First-principles data

MS0 gives ordered ZrPtTe0.5SSe2.5 (Pm) (remark: doubtful: it includes the strain energy of another functional's geometry) an energy of mixing ΔE_mix (reference states: Zr2Pt2S3Se5 and Zr2Pt2Te3Se5, both in space group Pm) of 83.71 meV atom⁻¹.